Crystal  System  Method  Remark  Energy difference from the monoclinic phase, E − E_monoclinic [meV per formula unit]
Ga/P-codoped HfO2 in the antipolar Pbca phase, 9.38 cation% Ga and 9.38 cation% P  fully relaxed, single Hf26Ga3P3O64 SQS  DFT (PBEsol)  not checked against measurements  164.6